DFT results

Calculations on a Si atom (in Cl2Si; bonded to 2 Cl, and to O of the surface) of the adsorbed product of the step O-Si(nPr)Cl2* + H → O-SiCl2* + C3H8 (earlier: Si(nPr)Cl3 binds at O-H and loses Cl as HCl) on α-cristobalite SiO2(101) with 4.9 single silanols per nm² (coverage 0.61 per nm²) with r2SCAN on r2SCAN+rVV10 geometries (remark: the product may have lower forms) yield a Bader charge of Si (ground state) of 2.27 e, a Bader charge of Si (with the core hole, counting its charge) of 2.12 e, a local spin moment of Si (ground state) of 0.30 μB, a local spin moment of Si (with the core hole) of 0.29 μB and an adsorbate's gain of Bader electrons with the core hole (which overstates the charge transfer) of 0.31.